First-principles data

harmonic transition-state theory on r2SCAN+rVV10//rev-vdW-DF2 predicts that the surface reaction Si2H6* → SiH3SiH2* + H* on silicon-terminated NiSi2(111) precovered with 5.2 CH2CHCH2/nm² (slab area 1.15 × 10⁻¹⁴ cm² per cell) (remark: the same calculation in rev-vdW-DF2 missed its lab check on clean surfaces' barriers; the layer has a lower arrangement that the search missed; the surface itself rearranges; counts from the reactant's rearranged layer; the search may have missed a lower arrangement of the layer) has a log10 of the reaction probability per collision from the gas (300 °C, if the layer doesn't block it) of -12.1.

harmonic transition-state theory on r2SCAN+rVV10//rev-vdW-DF2 gives the reaction SiHCl3* → SiCl3* + H* on Si-terminated C54-TiSi2(111) precovered with 1.7 C6H6 per nm² (1.82 nm² cell) (remark: the same calculation in rev-vdW-DF2 missed its lab check on clean surfaces' barriers; any barrier to entering the layer is left out; no saddle, as the path falls straight to the products; may be too fast, as any rise to the separated fragments isn't counted) a log10 of the reaction probability per collision from the gas (300 °C, if the layer doesn't block it) of -0.3.

harmonic transition-state theory on r2SCAN+rVV10//rev-vdW-DF2 gives the reaction Ru(dmbd)(CO)3* → Ru(CO)3* + dmbd* on Ru(10-15) precovered with 1.2 dmbd per nm² (1.69 nm² cell, dmbd: 2,3-dimethylbutadiene) (remark: the same calculation in rev-vdW-DF2 missed its lab check on clean surfaces' barriers; may be too fast, as any rise to the separated fragments isn't counted) a log10 of the reaction probability per collision from the gas (300 °C, if the layer doesn't block it) of 0.0.

harmonic transition-state theory on RPBE//rev-vdW-DF2 predicts that IrH(PF3)4* → IrH(PF3)3* + PF3* on NH-precovered Ir(111) (5.6 NH/nm²) (slab area 1.61 × 10⁻¹⁴ cm² per cell) (remark: the layer has a lower arrangement that the search missed; the barrier may be too high, as the path starts above the reactants' lowest state; the layer rearranges into a higher form than its reference, and a lower one may exist; the search may have missed a lower arrangement of the layer; a lower path, on which other bonds change too, may exist; only an estimate, as no saddle converged; may be too fast, as any rise to the separated fragments isn't counted) has a log10 of the reaction probability per collision from the gas (300 °C, if the layer doesn't block it) of -27.0.

harmonic transition-state theory on r2SCAN+rVV10//rev-vdW-DF2 gives the reaction Al(CH3)2Cl* → Al(CH3)Cl* + CH3* on Al-terminated RuAl(100) precovered with 6.5 CH3 per nm² (1.07 nm² cell) (remark: the same calculation in rev-vdW-DF2 missed its lab check on clean surfaces' barriers; the saddle has no imaginary mode on a rigid slab; the layer rearranges into a higher form than its reference, and a lower one may exist; may be too fast, as any rise to the separated fragments isn't counted) a log10 of the reaction probability per collision from the gas (300 °C, if the layer doesn't block it) of -12.9.

harmonic transition-state theory on optB88-vdW//rev-vdW-DF2 predicts that NH3(ads) → NH2(ads) + H(ads) on acetylacetonate-covered Mo(110) (2.3 ligands/nm²) (1.75 nm² cell, acac: acetylacetonate) (remark: the same calculation in rev-vdW-DF2 missed its lab check on clean surfaces' barriers; the layer has a lower arrangement that the search missed; any barrier to entering the layer is left out) has a log10 of the reaction probability per collision from the gas (300 °C, if the layer doesn't block it) of -1.9.

harmonic transition-state theory on RPBE//rev-vdW-DF2 predicts that the reaction RhF6* → RhF5* + F* on Rh(111) precovered with 9.9 O per nm² (1.01 nm² cell) (remark: the barrier may be too high, as the path starts above the reactants' lowest state; the layer rearranges into a higher form than its reference, and a lower one may exist; the search may have missed a lower arrangement of the layer; any barrier to entering the layer is left out; no saddle was found on the path; may be too fast, as any rise to the separated fragments isn't counted) has a log10 of the reaction probability per collision from the gas (300 °C, if the layer doesn't block it) of -7.0.

harmonic transition-state theory on RPBE//rev-vdW-DF2 gives the reaction NiCp(NO)* → Ni(cyclo[CCHCHCHCH])(NO)* + H* on Ni-terminated δ-Ni2Si(100) (axes b < a < c) precovered with 7.6 H per nm² (slab area 1.05 × 10⁻¹⁴ cm² per cell) (remark: the barrier may be too high, as the path starts above the reactants' lowest state; the layer rearranges into a higher form than its reference, and a lower one may exist; may be too fast, as any rise to the separated fragments isn't counted) a log10 of the reaction probability per collision from the gas (300 °C, if the layer doesn't block it) of -9.2.

harmonic transition-state theory on rev-vdW-DF2 gives the reaction Si2Cl6* → 2 SiCl3* on Si-terminated IrSi(011) (axes b < a < c) precovered with 19.1 Ir per nm² (slab area 1.57 × 10⁻¹⁴ cm² per cell) (remark: this method missed its lab check on clean surfaces' barriers; DFT didn't follow the whole path; the saddle is mainly another motion than the bond's breaking; may be too fast, as any rise to the separated fragments isn't counted) a log10 of the reaction probability per collision from the gas (300 °C) of -3.5.

harmonic transition-state theory on RPBE//rev-vdW-DF2 predicts that the reaction Cu(Me-amd)* → Cu(CH3NC(CH3)NCH2)* + H* on Al-terminated θ-CuAl2(001) precovered with 6.2 C2H5 per nm² (1.46 nm² cell, Me-amd: N,N'-dimethylacetamidinate) (remark: the layer has a lower arrangement that the search missed; the surface itself rearranges; the layer rearranges into a higher form than its reference, and a lower one may exist; may be too fast, as any rise to the separated fragments isn't counted) has a log10 of the reaction probability per collision from the gas (300 °C, if the layer doesn't block it) of -23.9.

harmonic transition-state theory on RPBE//rev-vdW-DF2 gives the reaction AlCl3* → AlCl2* + Cl* on Al/Sc-terminated Al3Sc(111) precovered with 2.5 acac per nm² (2.03 nm² cell, acac: acetylacetonate) (remark: the barrier may be too high, as the path starts above the reactants' lowest state; may be too fast, as any rise to the separated fragments isn't counted) a log10 of the reaction probability per collision from the gas (300 °C, if the layer doesn't block it) of -0.4.

harmonic transition-state theory on rev-vdW-DF2 gives the reaction Pt(CH2CHCH2)2* → Pt(CH2CHCH2)* + CH2CHCH2* on Si-terminated PtSi(011) (axes b < a < c) precovered with 5.7 I per nm² (1.58 nm² cell) (remark: this method missed its lab check on clean surfaces' barriers; the layer rearranges into a higher form than its reference, and a lower one may exist; may be too fast, as any rise to the separated fragments isn't counted) a log10 of the reaction probability per collision from the gas (300 °C, if the layer doesn't block it) of -2.5.

harmonic transition-state theory on rev-vdW-DF2 gives Al(CH3)2Cl_ad → Al(CH3)Cl_ad + CH3_ad on Cl-precovered Al3Ta(110) (Al-term., 8.6 Cl_ad/nm²) (slab area 1.4 × 10⁻¹⁴ cm² per cell) (remark: this method missed its lab check on clean surfaces' barriers; the layer has a lower arrangement that the search missed; the surface itself rearranges; may include a further rebuilding of the surface; no saddle, and the path may rise further; may be too fast, as any rise to the separated fragments isn't counted) a log10 of the reaction probability per collision from the gas (300 °C, if the layer doesn't block it) of -14.0.

harmonic transition-state theory on r2SCAN+rVV10//rev-vdW-DF2 predicts that the elementary reaction SiH2I2* → SiHI2* + H* on Si-terminated WSi2(112) (tetragonal phase) at a preadsorbed Si coverage of 14.5 nm⁻² (slab area 1.24 × 10⁻¹⁴ cm² per cell) (remark: the same calculation in rev-vdW-DF2 missed its lab check on clean surfaces' barriers; the surface itself rearranges; the layer rearranges into a lower form than its reference; the search may have missed a lower arrangement of the layer) has a log10 of the reaction probability per collision from the gas (300 °C) of -0.4.

harmonic transition-state theory on r2SCAN+rVV10//rev-vdW-DF2 gives the reaction SiH3N(CH3)2* → N(CH3)2* + SiH3* on Si-terminated CoSi2(111) precovered with 4.0 (Cp) per nm² (1.49 nm² cell) (remark: the same calculation in rev-vdW-DF2 missed its lab check on clean surfaces' barriers; the layer has a lower arrangement that the search missed; the barrier may be too high, as the path starts above the reactants' lowest state; the barrier may be too low, as DFT didn't follow the whole path; may be too fast, as any rise to the separated fragments isn't counted) a log10 of the reaction probability per collision from the gas (300 °C, if the layer doesn't block it) of -19.3.

harmonic transition-state theory on RPBE//rev-vdW-DF2 predicts that the reaction Ni(CH2CHCH2)(Cp)* → Ni(cyclo[CCHCHCHCH])(CH2CHCH2)* + H* on Al/Ni-terminated NiAl(110) precovered with 5.3 CH3 per nm² (slab area 0.94 × 10⁻¹⁴ cm² per cell) (remark: may be too fast, as any rise to the separated fragments isn't counted) has a log10 of the reaction probability per collision from the gas (300 °C, if the layer doesn't block it) of -19.9.

harmonic transition-state theory on RPBE//rev-vdW-DF2 gives the Si3H8* → SiH3SiH2* + SiH3* step on Si-terminated NbSi2(10-12) already holding 7.8 CH3* per nm² (slab area 1.53 × 10⁻¹⁴ cm² per cell) (remark: the saddle has no imaginary mode on a rigid slab; the surface itself rearranges; the layer rearranges into a higher form than its reference, and a lower one may exist; may include a further rebuilding of the surface; further bonds break past the saddle) a log10 of the reaction probability per collision from the gas (300 °C, if the layer doesn't block it) of -26.3.

harmonic transition-state theory on r2SCAN+rVV10//rev-vdW-DF2 predicts that the dissociation of adsorbed SiH3N(CH3)2 into adsorbed SiH2N(CH3)2 and H on Mo-covered, Si-terminated tetragonal MoSi2(112) (19.4 Mo nm⁻²) (slab area 1.24 × 10⁻¹⁴ cm² per cell) (remark: the same calculation in rev-vdW-DF2 missed its lab check on clean surfaces' barriers; the surface itself rearranges; the layer rearranges into a lower form than its reference; the barrier may be far too high, as the top wasn't joined to the reactant; no saddle, as the path falls straight to the products; may be too fast, as any rise to the separated fragments isn't counted; further bonds break past the saddle) has a log10 of the reaction probability per collision from the gas (300 °C) of 0.0.

harmonic transition-state theory on optB88-vdW//rev-vdW-DF2 gives the dissociation of adsorbed Co(CH2CHCH2)(CO)3 into adsorbed Co(CH2CHCH2)(CO)2 and CO on the Co/Si-terminated CoSi(100) surface bearing 2.6 CH2CHCH2 per nm² (slab area 1.56 × 10⁻¹⁴ cm² per cell) (remark: the same calculation in rev-vdW-DF2 missed its lab check on clean surfaces' barriers; the barrier may be too high, as the path starts above the reactants' lowest state; any barrier to entering the layer is left out; may be too fast, as any rise to the separated fragments isn't counted) a log10 of the reaction probability per collision from the gas (300 °C, if the layer doesn't block it) of -1.3.

harmonic transition-state theory on optB88-vdW//rev-vdW-DF2 predicts that the Si2H6* → 2 SiH3* reaction on the mixed nickel/silicon-terminated NiSi(111) carrying 8.6 CO nm⁻² (slab area 1.16 × 10⁻¹⁴ cm² per cell) (remark: the same calculation in rev-vdW-DF2 missed its lab check on clean surfaces' barriers; the saddle has no imaginary mode on a rigid slab; the surface itself rearranges; the layer rearranges into a higher form than its reference, and a lower one may exist; DFT didn't follow the whole path) has a log10 of the reaction probability per collision from the gas (300 °C, if the layer doesn't block it) of -21.0.

harmonic transition-state theory on r2SCAN+rVV10//rev-vdW-DF2 gives the dissociation of adsorbed SiH3CH3 into adsorbed SiH2CH3 and adsorbed H on the Si-terminated (011) surface of MnP-type RhSi (b < a < c setting) precovered with 10.1 F per nm² (slab area 1.58 × 10⁻¹⁴ cm² per cell) (remark: the same calculation in rev-vdW-DF2 missed its lab check on clean surfaces' barriers; the layer has a lower arrangement that the search missed; the surface itself rearranges; counts from the reactant's rearranged layer; may include a further rebuilding of the surface; the barrier may be too low, as DFT didn't follow the whole path; any barrier to entering the layer is left out) a log10 of the reaction probability per collision from the gas (300 °C, if the layer doesn't block it) of 0.0.